Zn2TiSe2S2 (space group Fmm2) was studied in r²SCAN, where its reciprocal of the direction-averaged inverse hole effective mass equals 0.721 m_e.
HgZn5S3Se3 (space group P3m1) was studied in PBEsol, where its reciprocal of the direction-averaged inverse hole effective mass equals 0.286 m_e, its Hill-averaged shear modulus G_H equals 27.25 GPa, its VRH Young's modulus equals 72.08 GPa, its elastic constant C11 equals 108.8 GPa and its elastic constant C12 equals 47.69 GPa.
Within r²SCAN, MgZn4SeTe4 (space group Imm2) is found to have a reciprocal of the direction-averaged inverse hole effective mass of 0.303 m_e.
FrKBr2 (francium potassium bromide) (space group R-3m) was studied in r2SCAN+D3(BJ), where its reciprocal of the direction-averaged inverse hole effective mass equals 1.357 m_e.
Cs2K2BeAs2 (space group R-3m) was studied in PBEsol, where its reciprocal of the direction-averaged inverse hole effective mass equals 1.398 m_e, its Hill-averaged shear modulus G_H equals 5.07 GPa, its VRH Young's modulus equals 13.70 GPa, its elastic constant C11 equals 25.40 GPa and its elastic constant C12 equals 10.16 GPa.
Au2CaGeSe2Te2 (space group C2) was studied in r²SCAN, where its reciprocal of the direction-averaged inverse hole effective mass equals 0.789 m_e.
InAlS2 (indium aluminum sulfide) (space group Cm) was studied in r2SCAN+rVV10, where its reciprocal of the direction-averaged inverse hole effective mass equals 0.322 m_e, its Hill-averaged shear modulus G_H equals 18.34 GPa, its VRH Young's modulus equals 45.15 GPa, its polycrystalline Poisson's ratio ν (Hill average) equals 0.231 and its polycrystalline longitudinal elastic wave velocity v_l equals 3.825 km s⁻¹.
BaSr2Zr3O9 (barium strontium zirconium oxide) (space group P4/mmm) was studied in r²SCAN (remark: doubtful), where its reciprocal of the direction-averaged inverse hole effective mass equals 1.700 m_e.
Rb2NaAgTiSe4 (space group C222) was studied in r2SCAN+D3(BJ), where its reciprocal of the direction-averaged inverse hole effective mass equals 0.900 m_e and its ω_max(Γ) of the simulation cell equals 334.8 cm-1.
Within r²SCAN, NaAlS2 (sodium aluminum sulfide) (space group C2/c) (remark: doubtful) is found to have a reciprocal of the direction-averaged inverse hole effective mass of 1.717 m_e.
CeNI (space group P4/nmm) was studied in TASK, where its reciprocal of the direction-averaged inverse hole effective mass equals 0.705 m_e.
BaSr2La3N3O3 (space group Cm) was studied in SOGGA11 (remark: doubtful), where its reciprocal of the direction-averaged inverse hole effective mass equals 1.214 m_e.